Formula & Space group & Case & Functional & Result \\
\hline
Mg2LuTaO6 & R3 & - & MACE-MPA-0 (machine-learned potential) & E_f -3.20 eV atom⁻¹ \\
ordered Hf0.75Zr0.25O2 & R-3m & under an applied pressure of 10 GPa & r²SCAN & electron effective mass 1.15 m0 \\
LuTaSe4 & P2/c & - & MACE-MPA-0 (machine-learned potential) & lowest ω_opt(Γ) (< 0 if imaginary) 21.98 1/cm \\
Ba4O3 & R-3m & under an applied pressure of 2 GPa & PBEsol & near-Fermi-level density of states (DOS, window half-width ≈ 0.2 eV) 0.356 states/eV per atom \\